Simulation summary

We ran DFT-HSE06 on a neutral Sc-on-Ga antisite in Sc6Ga2O in Fm-3m (36-atom cell) and found that its DOS near E_F (about ±0.4 eV) is 0.734 states/eV per atom.
We ran DFT-HSE06 on a (101) film of PtAl4Ge (about 14 Å thick (on the ordered crystal's own axes), with Tl for the outermost Al) and found that its calculated E_gap is 0.00 eV.
We ran PET-OMAD-S+D3(BJ) (machine-learned potential) on YAgS2 in C2 and found that its mean atomic volume is 20.4 Å³ per atom.
When Na substituting for Si in Co2AlSi2 in P-3m1 (8.33% Na) is calculated with TM, the DOS near E_F (about ±0.4 eV) is 0.486 states/eV per atom.